{"compound": "tetragonal Ru2PtCoAl4", "space_group": "P4/mmm", "system": "point defect Fe_Ru (site 1 of 2), 1 in 8", "method": "r2SCAN", "substitutional energy [eV]": 0.60}
{"compound": "tetragonal Ag3CuIn4Te8", "space_group": "P-4", "system": "point defect Cd_In (site 2 of 3), 1 in 8", "method": "r2SCAN", "substitutional energy [eV]": 0.40}
{"compound": "trigonal Pt5S5Se3Te2", "space_group": "P3m1", "system": "point defect Bi_Se (site 1 of 3), 1 in 9", "method": "SevenNet-l3i5 (machine-learned potential)", "remark": "doubtful: it includes the strain energy of another functional's geometry", "substitutional energy [eV]": 0.58}
{"compound": "MgZn2-type Na2Ba", "system": "point defect W_Na (site 1 of 2), 1 in 24", "method": "optB88-vdW", "remark": "doubtful: it includes the strain energy of another functional's geometry", "substitutional energy [eV]": 5.31}